{"formula": "hydroxylated m-HfO2(-111) with 2.3 terminal and 2.3 bridging OH groups per nm²", "case": "reaction Co(CO)3(NO) → Co(CO)2(NO)* + CO (neutral ligand's displacement), periodic surface cell, 1.31 nm²", "xc": "r²SCAN+rVV10", "remark": "not checked against measurements; a more strongly bound state lies off this path", "adsorption energy of the reactant before it reacts (negative values mean binding) [eV]": -0.85}
{"formula": "α-cristobalite SiO2(101) with 4.9 single Si-OH groups per nm²", "case": "reaction O-H* + Ni(dmamp)2 → O-Ni(dmamp)* + Hdmamp (first ligand exchange; dmamp = 1-dimethylamino-2-methyl-2-propoxo), periodic surface cell, 1.63 nm²", "xc": "ωB97M-V//r²SCAN+rVV10", "remark": "not checked against measurements", "adsorption energy of the reactant before it reacts (negative values mean binding) [eV]": -1.86, "ΔE_rxn from the separated reactants to the separated products [eV]": -0.50, "reaction energy to the adsorbed product state, referenced to the separated reactants, before desorption [eV]": -1.73, "desorption energy of the volatile product [eV]": 1.23}
{"formula": "Ge(100)-(2×1):H, one H per surface dimer atom", "case": "reaction Ge-H* + Ti(OiPr)4 → Ge-Ti(OiPr)3* + iPrOH (ligand exchange on a hydrogen-ended surface), periodic surface cell, 1.28 nm²", "xc": "HSE06-D3(BJ)//r²SCAN+rVV10", "remark": "not checked against measurements", "adsorption energy of the reactant before it reacts (negative values mean binding) [eV]": -1.00, "ΔE_rxn from the separated reactants to the separated products [eV]": -0.19, "reaction energy to the adsorbed product state, referenced to the separated reactants, before desorption [eV]": -0.63, "desorption energy of the volatile product [eV]": 0.44}
{"formula": "diamond(111), with one H on each top C atom", "case": "etch step (*C)3CH + H(g) → (*C)2CH2 + *C• (H• breaking the C-C back bond), 0.88 nm² cell", "xc": "HSE06-D3(BJ)//r²SCAN+rVV10", "remark": "not checked against measurements", "ΔE_ads prior to reaction (< 0 when bound) [eV]": 0.00, "product energy minus the sum of the isolated reactant energies [eV]": 1.61}
{"formula": "Si(100)-(2×1), with one Br on each dimer atom", "case": "etch step (*Si)2(*SiBr)SiBr + F(g) → (*Si)2SiBrF + *SiBr• (F• breaking the Si-Si dimer bond), 1.18 nm² cell", "xc": "HSE06-D3(BJ)//r²SCAN+rVV10", "remark": "not checked against measurements", "ΔE_ads before reaction (negative if bound) [eV]": -0.57, "lowest reaction energy found among the sites, separated reactants to product [eV]": -3.44}
{"formula": "In2O3(111) (bixbyite, Ia-3, fluorinated surface, 3.4 F/nm²)", "case": "ligand transfer F* + AlH(CH3)2 → H* + AlF(CH3)2, which hands H to a top In atom (originally bonded to 3 O and 3 F), 1.78 nm^2 surface supercell", "xc": "ωB97M-V//r²SCAN+rVV10", "remark": "not checked against measurements; the reagent may bind far more strongly at the surface's O", "ΔE_ads before reaction (negative if bound) [eV]": -2.42}
{"formula": "HfF4(100)", "case": "ligand transfer F* + SiBr4 → Br* + SiFBr3, which hands Br to a top Hf atom (originally bonded to 6 F), 1.52 nm^2 surface supercell", "xc": "r²SCAN+rVV10", "remark": "not checked against measurements", "ΔE_ads before reaction (negative if bound) [eV]": -0.62, "reaction energy to the adsorbed products, referenced to the separated reactants, excluding desorption [eV]": -0.76, "ΔE (separated reactants → separated products, most stable surface structure found) [eV]": -0.31}
{"formula": "InF3(01-12)", "case": "ligand transfer F* + AlCl2(CH3) → Cl* + AlFCl(CH3), which hands Cl to a top In atom (originally bonded to 6 F), 1.17 nm² cell", "xc": "HSE06-D3(BJ)//r²SCAN+rVV10", "remark": "not checked against measurements", "ΔE_ads before reaction (negative if bound) [eV]": -2.33}